Computed values

MgAg2SiS4 [I-4] by HSE06 (remark: without LO-TO splitting) -> ω_max(Γ) 505 1/cm